HSE06-D3(BJ)//r²SCAN+rVV10 with a ωB97M-V cluster correction gives the etch step (*O)SiF3 + HCl(g) + H2O(g) → *OH + H2O(g) + SiClF3(g) (HCl breaking the last Si-O back bond, with H2O as the proton's relay; once the site has reacted with 2 HF) on α-cristobalite SiO2(101) with 4.9 single silanols per nm² (1.63 nm² cell) (remark: r2SCAN+rVV10 missed its lab check on barriers; a higher saddle may lie on the way; the saddle covers only a later part of the step; the saddle may be that of another motion) an E(TS) − E(separated reactants) of 0.05 eV.

r²SCAN on r²SCAN+rVV10 geometries gives the reaction S-S + H2 → S-H + H-S of one molecule with one S-S bond in GeS2 in the amorphous state (averaged over 2 representative bonds) (remark: barely checked against measurements; a learned potential made the glass; probably about 0.2 eV too low, to judge by coupled cluster on molecules; many such bonds gave no path; at some sites it includes a lasting rearrangement of the glass) a TS energy (relative to the isolated molecule and bare glass) of 2.14 eV.

rev-vdW-DF2//r²SCAN+rVV10 predicts that the reaction Si2H6(g) → SiH3* + SiH3* (dissociative adsorption; SiH3 goes to the In adatom and SiH3 to the In rest atom) at an adatom and the nearest rest atom (bare In and bare In) on clean InN(0001) 2x2, In adatom model (1.30 nm² supercell) (remark: r2SCAN+rVV10 missed its lab check on barriers; a lower path may exist; its electronic state is in doubt) has an apparent activation energy (TS relative to the separated reactants) of 0.50 eV and a backward reaction barrier of 1.17 eV.

PBE0-D3(BJ) on r²SCAN+rVV10 geometries gives the reaction Ge-Se + H2O → Ge-OH + H-Se of one molecule with one Ge-Se bond in GeSe in the amorphous state (lowest value found among bonds of this type) (remark: barely checked against measurements; a learned potential made the glass; probably about 0.2 eV too low, to judge by coupled cluster on molecules) a TS energy (relative to the isolated molecule and bare glass) of 0.64 eV.